Formula  Symmetry  Case  Theory  Result
Y2Mo2O7  Fd-3m  -  r²SCAN  average DOS within approximately ±0.4 eV of the Fermi level 0.221 states/eV per atom; spin polarization P close to the Fermi level 99.97 %; largest on-site spin moment 1.763 Bohr magnetons
Sc3Zn4Si4  Immm  uniaxial strain ∥ [010]: -3.6%, transverse dimensions constant  r²SCAN  average DOS within approximately ±0.4 eV of the Fermi level 0.395 states/eV per atom; ΔE vs. the undeformed cell 12.54 meV per atom; applied uniaxial stress (σ > 0 for tension) -6.966 GPa
Zr2MnPt9  P4/mmm  -  rSCAN  average DOS within approximately ±0.4 eV of the Fermi level 0.513 states/eV per atom; spin polarization P close to the Fermi level 9.88 %; largest on-site spin moment 4.169 Bohr magnetons
Lu2SbTe  Fd-3m  -  DFT-LDA  average DOS within approximately ±0.4 eV of the Fermi level 0.376 states/eV per atom
Ga3B5N6As2  Pmm2  at the lattice parameters of Al3B5N6As2  r2SCAN+D3(BJ)  average DOS within approximately ±0.4 eV of the Fermi level 0.195 states/eV per atom
NbSi  F-43m  -  GGA-PBEsol  average DOS within approximately ±0.4 eV of the Fermi level 1.001 states/eV per atom; structural energy difference relative to the Cmmm form 1390 meV per atom
Pt3TiTeSe7  Cm  -  r2SCAN+D3(BJ)  average DOS within approximately ±0.4 eV of the Fermi level 0.192 states/eV per atom
Nb2PtAl3  P63/mmc  -  DFT-LDA  average DOS within approximately ±0.4 eV of the Fermi level 0.434 states/eV per atom
WNi5PtCu5  Cm  under 10 GPa pressure  GGA-PBEsol  average DOS within approximately ±0.4 eV of the Fermi level 0.585 states/eV per atom
P8SeS5  C2/m  -  r2SCAN+D3(BJ)  average DOS within approximately ±0.4 eV of the Fermi level 0.137 states/eV per atom
L12 ScPd3  Pm-3m  -  r²SCAN  average DOS within approximately ±0.4 eV of the Fermi level 0.635 states/eV per atom
Sn2HfH8  C2/m  -  r2SCAN+rVV10  average DOS within approximately ±0.4 eV of the Fermi level 0.161 states/eV per atom